| Crystal | Space group | System | Functional | Remark | Result |
|---|---|---|---|---|---|
| cubic NaBiHf2O6 | Fm-3m | - | SevenNet-l3i5 (machine-learned potential) | - | bulk modulus K 169 GPa |
| NiAs-type aluminum monophosphide | P6_3/mmc | +1% biaxial strain parallel to (0001) | DFT (LDA) | without LO-TO splitting | top zone-centre optical mode 445 cm-1 |
| trigonal RuPd2NiSi2 | P3m1 | - | DFT-PBE | - | N(E) within ~0.2 eV of EF 0.507 states/eV per atom |
| Cr3Se4 | C2/m | spins alternating (010) planes | revTPSS | - | net spin moment 0.00 μB/atom |
| monoclinic ordered PbS0.5Se0.25Te0.25 | Pm | +1.5% biaxial strain parallel to (100) | r2SCAN+rVV10 | - | average volume per atom 29.7 Å3/atom |
| tetragonal HfSiS | P4/nmm | (001) in-plane biaxial strain of +2%, no out-of-plane cell relaxation | DFT-PBEsol | - | avg. NN distance rNN 2.623 Å; shortest center-to-vertex distance in the Hf coordination polyhedron 2.672 Å; maximum distance from Hf to its first-shell neighbors 2.789 Å |
| La2CuIn | P4/mmm | - | MACE-MPA-0 (machine-learned potential) | - | wavenumber of the lowest-lying optical phonon at the Brillouin zone centre (negative if imaginary) 56.62 cm-1 |
| orthorhombic KTlAl2F8 | Cmmm | - | revPBE | - | calculated direct band gap 6.095 eV |
| cubic perovskite lanthanum aluminium oxide | - | uniaxial [110] strain of -1.5% | r2SCAN+D3(BJ) | - | elastic strain energy 2.926 meV/atom; stress along the uniaxial loading direction (positive for tension) -5.870 GPa |
| rhombohedral BaMgTi2O6 | R3m | - | DFT-PBE | - | formation enthalpy -2.86 eV atom⁻¹ |
| monoclinic In4Ga3BN8 | Pm | - | DFT-PBEsol | - | electron effective mass 0.08 m_e |
| rhombohedral LiBiPb2O6 | R3 | -1% biaxial strain parallel to (0001) | DFT-PBEsol | doubtful | electron effective mass 2.33 m_e |